DFT results

| Compound | Space group | Case | Theory | Remark | Result |
|---|---|---|---|---|---|
| W2SSe3 | P3m1 | -0.75% (0001) biaxial strain | PBE+D3(BJ) | - | lattice parameter a 3.223 Å; unit-cell parameter c 12.66 Å; ρ 9.282 g/cm³; average nearest-neighbour interatomic distance 2.490 Å; minimum first-shell coordination distance d_min of S 2.414 Å; longest S bond length in the first coordination shell 2.414 Å |
| WSnO5 | I4mm | - | GGA-PBE | doubtful | harmonic mean of the directional hole effective masses 1.574 m₀ |
| Ga5As4Sb | Cm | +3% [010] uniaxial strain | GFN1-xTB (tight binding) | - | E(ε) − E(0) 4.745 meV/atom; applied uniaxial stress (σ > 0 for tension) 1.970 GPa |
| LuPb2AsO6 | P4/mmm | at 20 GPa | r²SCAN | - | V/N 12.1 Å³ per atom |
| TaLuO4 | P-4m2 | pressure: 4.5 GPa | GW (G0W0 from PBE) | doubtful: the step to a band edge, which was taken from another method's bands, may not hold here | calculated min. direct gap 2.438 eV |
| SnAl | P-6m2 | -1.5% [0001] uniaxial strain | LDA | doubtful | E(ε) − E(0) 2.412 meV/atom |
| Cd7ZnS4Te4 | R3m | +1% uniaxial strain along [0001] | GGA-PBEsol | - | E(ε) − E(0) 0.493 meV/atom; applied uniaxial stress (σ > 0 for tension) 0.631 GPa |
| WFeSr3O7 | I4mm | - | TPSS | - | total magnetic moment per atom 0.31 μ_B/atom |